First-principles data

Formula, Case, Functional, Remark, Initial-state O 1s core-level binding energy shift relative to the O average in the defect-free film [eV], Initial-state ΔBE(O 1s) vs. the same atom without the defect [eV]
InGaZnO4 in a low-density amorphous state at 5.53 g/cm³, "O atom (bonded to 1 In, 2 Ga and 1 Zn; 2.62 Å from the defect) at interstitial H (charge -1; as H on metal; nearest metals Zn at 1.8 Å, In at 1.9 Å, Ga at 2.6 Å, Zn at 2.7 Å and Ga at 3.4 Å)", DFT-r2SCAN, "not checked against measurements; a learned potential made the glass; usually not the lowest form at this charge; without the cell's charged background, about 0.2 eV higher per unit of positive charge; with the core hole its sign may differ", 0.31, -0.04